Simulation summary

[DFT-PBEsol] monoclinic Ca2SrWO6 [C2/m] (remark: without LO-TO splitting): top zone-centre optical mode = 794 cm^-1
[SevenNet-0 (machine-learned potential)] orthorhombic TiPtAu2 [Cmcm] (remark: doubtful: it relaxed to a cell whose proportions differ from the given one's by over 8%; without LO-TO splitting): top zone-centre optical mode = 159 cm^-1
[SevenNet-0 (machine-learned potential)] trigonal Ge3Si2C [P3m1], +1% biaxial strain parallel to (10-10) (remark: without LO-TO splitting): top zone-centre optical mode = 671 cm^-1
[DFT-r2SCAN] trigonal AlGa2As2Sb [P3m1] (remark: without LO-TO splitting): top zone-centre optical mode = 367 cm^-1
[DFT-r2SCAN] tetragonal YAg2GaS4 [I-4], keeping the ScAg2GaS4 lattice (remark: without LO-TO splitting): top zone-centre optical mode = 365 cm^-1
[DFT-r2SCAN] trigonal In5AlP4Sb2 [P3m1] (remark: without LO-TO splitting): top zone-centre optical mode = 423 cm^-1
[GAM] tetragonal HfMoNiSi2 [I-4m2] (remark: without LO-TO splitting): top zone-centre optical mode = 599 cm^-1
[DFT-PBEsol] monoclinic La2AgGa3 [Cm] (remark: without LO-TO splitting): top zone-centre optical mode = 197 cm^-1
[DFT-PBEsol] In2Al4N5P [P3m1], on the lattice of Ga2Al4N5P (remark: without LO-TO splitting): top zone-centre optical mode = 871 cm^-1
[PET-MAD-S 1.6 (machine-learned potential)] orthorhombic SrAu2PdGe [Imm2] (remark: doubtful: it relaxed to a cell whose proportions differ from the given one's by over 8%; without LO-TO splitting): top zone-centre optical mode = 216 cm^-1
[DFT-r2SCAN] NiAs-type MgSe [P6_3/mmc] (remark: without LO-TO splitting): top zone-centre optical mode = 375 cm^-1
[PET-MAD-S 1.6 (machine-learned potential)] rhombohedral InGa5AlSb7 [R3m] (remark: without LO-TO splitting): top zone-centre optical mode = 319 cm^-1
[PET-MAD-S 1.6 (machine-learned potential)] LiAt [F-43m] (remark: without LO-TO splitting): top zone-centre optical mode = 218 cm^-1
[r2SCAN+rVV10] 3R graphite (C), pressurized to 4.5 GPa (remark: doubtful: the k-mesh, or the interpolation on it, may be too coarse; without LO-TO splitting): top zone-centre optical mode = 1603 cm^-1 [experimental value: C (diamond, Fd-3m) at ambient pressure: highest zone-centre phonon = 1332 cm⁻¹ (single crystal, T2g, Raman)]
[SevenNet-l3i5 (machine-learned potential)] trigonal Pt3Cu2 [P-3m1] (remark: without LO-TO splitting): top zone-centre optical mode = 220 cm^-1
[PET-OMat-S (machine-learned potential)] tetragonal ordered ZnGe0.5Si0.5P2 [I-42m] (remark: without LO-TO splitting): top zone-centre optical mode = 462 cm^-1